First-principles data

With DFT (PBEsol), we obtain for TiSi3O8 in P3m1 a formation enthalpy of -2.89 eV atom⁻¹.
With DFT (PBEsol), we obtain for Ba2In3GaO8 in No. 166 a formation enthalpy of -1.98 eV atom⁻¹.
Calculations on VMo2CrN4 in No. 156 with r2SCAN meta-GGA yield a formation enthalpy of -0.71 eV atom⁻¹.
Calculations on W2Sb3 in No. 12 with DFT (PBEsol) yield a formation enthalpy of 0.22 eV atom⁻¹.
With PET-OMAD-S (machine-learned potential), we obtain for Ca3AgIn2 in No. 123 a formation enthalpy of -0.43 eV atom⁻¹.
Calculations on Zr8Ga2BC in P422 with HSE06 hybrid DFT (remark: doubtful: it includes the strain energy of another functional's geometry) yield a formation enthalpy of -0.38 eV atom⁻¹.
With rev-vdW-DF2, we obtain for RhSeSO8 in No. 8 a formation enthalpy of -0.84 eV atom⁻¹.
With HSE06 hybrid DFT, we obtain for ordered Ba0.5Ca0.5F in No. 166 (remark: doubtful: it includes the strain energy of another functional's geometry) a formation enthalpy of -3.00 eV atom⁻¹.
Calculations on HfPdNi in No. 107 with r2SCAN meta-GGA yield a formation enthalpy of -0.60 eV atom⁻¹.
With HSE06 hybrid DFT, we obtain for Pb3Sn2S3Se2 in No. 107 a formation enthalpy of -0.49 eV atom⁻¹.
With PET-MAD-S 1.6 (machine-learned potential), we obtain for ordered Hg0.75Zn0.25Se in No. 121 a formation enthalpy of -0.40 eV atom⁻¹.
Calculations on Mg5Ag4Cu in No. 123 with DFT (PBEsol) yield a formation enthalpy of -0.21 eV atom⁻¹.
Calculations on ScAlGe in P4/nmm with DFT (PBEsol) yield a formation enthalpy of -0.57 eV atom⁻¹.
With r2SCAN+SOC, we obtain for CuAsSe in Pnma (remark: doubtful: it includes the strain energy of another functional's geometry) a formation enthalpy of -0.18 eV atom⁻¹.
With TM, we obtain for Sr2AgBi in No. 225 (remark: doubtful: it includes the strain energy of another functional's geometry) a formation enthalpy of -0.59 eV atom⁻¹.
Calculations on La4Ti2Zn2Bi3AsO4 in No. 42 with r2SCAN meta-GGA yield a formation enthalpy of -1.89 eV atom⁻¹.
Calculations on Pb3SnO in Pm-3m with DFT (PBEsol) yield a formation enthalpy of -0.34 eV atom⁻¹.
With WC, we obtain for ScPd14Zn in P4/mmm (remark: doubtful: it includes the strain energy of another functional's geometry) a formation enthalpy of -0.32 eV atom⁻¹.
Calculations on Ta5Rh4Pd in No. 123 with vdW-DF-C09 (remark: doubtful: it includes the strain energy of another functional's geometry) yield a formation enthalpy of -0.44 eV atom⁻¹.
With PET-OMAD-S (machine-learned potential), we obtain for Sr2Cu4Ga3Sn in P-4m2 a formation enthalpy of -0.31 eV atom⁻¹.
With WC, we obtain for Ti4C3As in No. 194 (remark: doubtful: it includes the strain energy of another functional's geometry) a formation enthalpy of -0.97 eV atom⁻¹.
Calculations on SrPtPdO6 in No. 149 with r2SCAN meta-GGA yield a formation enthalpy of -1.04 eV atom⁻¹.
Calculations on Co5CuGa4 in No. 123 with BEEF-vdW (remark: doubtful: it includes the strain energy of another functional's geometry) yield a formation enthalpy of -0.14 eV atom⁻¹.
Calculations on PbSnS2 in P-3m1 with PET-OMat-S (machine-learned potential) yield a formation enthalpy of -0.49 eV atom⁻¹.
Calculations on GaGeSe in No. 166 with rVV10 yield a formation enthalpy of -0.36 eV atom⁻¹.
Calculations on Fe6Mn2Co in No. 148 with MS0 (remark: doubtful: it includes the strain energy of another functional's geometry) yield a formation enthalpy of 0.00 eV atom⁻¹.
With r2SCAN+D3(BJ), we obtain for Zn3SSeTe in No. 44 a formation enthalpy of -0.76 eV atom⁻¹.
With DFT-LDA, we obtain for SrNiGe2 in No. 63 (remark: doubtful: it includes the strain energy of another functional's geometry) a formation enthalpy of -0.61 eV atom⁻¹.
Calculations on Rh5Sn in No. 12 with vdW-DF-cx (remark: doubtful: it includes the strain energy of another functional's geometry) yield a formation enthalpy of -0.14 eV atom⁻¹.
With MACE-MPA-0 (machine-learned potential), we obtain for Li5SbO5 in No. 12 a formation enthalpy of -2.00 eV atom⁻¹.
Calculations on Y4Ag4SeS3Te4 in Pm with r2SCAN+D3(BJ) yield a formation enthalpy of -1.37 eV atom⁻¹.
With DFT (PBEsol), we obtain for ZnBi2O6 in No. 162 a formation enthalpy of -0.88 eV atom⁻¹.